First-principles data

Calculations on ScAuGa (space group P$\bar{6}$2m) with DFT (LDA) yield an average DOS within approximately ±0.2 eV of the Fermi level of 0.288 states/eV per atom. Calculations on NiIrCu$_{6}$ (space group P4/mmm) (+2% biaxial strain parallel to (001)) with DFT (LDA) yield an average DOS within approximately ±0.2 eV of the Fermi level of 0.652 states/eV per atom.